Calculated properties

1. ZrVBi (space group I4/mmm, #139), no spin: r²SCAN+rVV10 crystallographic density D_x 9.31 g/cm^3, cohesive energy per atom 4.68 eV/atom, electronic density of states at the Fermi level N(E_F) 0.571 per eV per atom
2. Nb3CN4 (space group P42/n, #86): r2SCAN (remark: the magnetic order is undecided) net magnetization 0.1 μB/atom